DFT results

According to r2SCAN, MgZrTiO5 (space group Cmc21) (at 4 GPa) has a first-shell Ti bond distance (max.) of 2.165 Å and a relative volume change of -2.338 %.